Task: estimate the BEEF-vdW result for a zinc dopant on a copper site in V-Cu compound V3Cu2 (I4/mmm, no. 139) (1 in 10).
Answer: density of states within about 0.4 eV of the Fermi level 0.821 states/eV per atom

Task: estimate the PBEsol result for the Y-Ag-Pd-Cu compound Y9AgPd5Cu3 (Cm, no. 8) (far pair).
Answer: density of states within about 0.4 eV of the Fermi level 0.698 states/eV per atom

Task: estimate the r²SCAN+SOC result for Hf2ZrRhAu2Al3 (Amm2).
Answer: density of states within about 0.4 eV of the Fermi level 0.467 states/eV per atom

Q: What does v2-sregTM give for a neutral aluminum-on-silicon antisite defect in Ti3Al3Si2C4 (P-3m1, no. 164) (48-atom cell) (remark: doubtful: the cells may differ in a second way, such as a distortion that only some of them made, so their differences needn't come from the stated change)?
A: The density of states within about 0.4 eV of the Fermi level is 0.272 states/eV per atom.

Q: What does HSE06 give for an indium dopant on a gold site in Y-Rh-Au compound Y5Rh2Au (Fmmm, no. 69) (1 in 4)?
A: The density of states within about 0.4 eV of the Fermi level is 0.677 states/eV per atom.

Q: What does r2SCAN give for a neutral aluminum-on-molybdenum antisite defect in Ti-Mo-Al compound TiMoAl6 (P4/mmm, no. 123) (32-atom cell)?
A: The density of states within about 0.4 eV of the Fermi level is 0.316 states/eV per atom.

Q: What does HSE06 give for calcium platinum phosphide (CaPtP) (P2_13, no. 198) (remark: doubtful: the average over energy may be far from the value at the Fermi level itself, and can even change the other way)?
A: The density of states within about 0.4 eV of the Fermi level is 0.247 states/eV per atom.

Q: What does PBEsol give for the Zr-Ti-Zn compound Zr4TiZn (Cmmm, no. 65)?
A: The density of states within about 0.4 eV of the Fermi level is 1.283 states/eV per atom.

Q: What does r²SCAN+SOC give for a tin dopant on a tungsten site in tungsten phosphide (WP2) (C2/m, no. 12) (1 in 12)?
A: The density of states within about 0.4 eV of the Fermi level is 0.330 states/eV per atom.

Task: estimate the PBEsol result for Ni substituting for Co in Co4InO8 (F-43m) (1 in 8).
Answer: density of states within about 0.4 eV of the Fermi level 0.811 states/eV per atom, spin polarisation near the Fermi level -16.35 %, net spin moment of the cell 0.894 μB and largest spin moment on one atom 0.168 μB

Q: What does AM05 give for a neutral oxygen monovacancy in lithium strontium niobium oxide (Li3SrNb4O12) (Im-3, no. 204) (40-atom cell)?
A: The density of states within about 0.4 eV of the Fermi level is 0.215 states/eV per atom.

Task: estimate the HSE06 result for the Ba-Pd-Zn compound Ba4PdZn3 (Pmm2, no. 25).
Answer: density of states within about 0.4 eV of the Fermi level 0.711 states/eV per atom

Q: What does PBEsol give for the Pd-Ag-Sn compound Pd2AgSn4 (R-3m, no. 166)?
A: The density of states within about 0.4 eV of the Fermi level is 0.379 states/eV per atom.

Task: estimate the r²SCAN+D3(BJ)-ATM result for a scandium dopant on a niobium site (14-fold site) in Nb-W-Mo compound Nb4W2Mo3 (P-3m1, no. 164) (1 in 16) (remark: doubtful: the average over energy may be far from the value at the Fermi level itself, and can even change the other way).
Answer: density of states within about 0.4 eV of the Fermi level 0.651 states/eV per atom

Q: What does HSE06 give for SnGe4Si (Pm)?
A: The density of states within about 0.4 eV of the Fermi level is 0.020 states/eV per atom.

Task: estimate the r2SCAN result for a gallium dopant on a tantalum site in B1 TaC (1 in 27).
Answer: density of states within about 0.4 eV of the Fermi level 0.276 states/eV per atom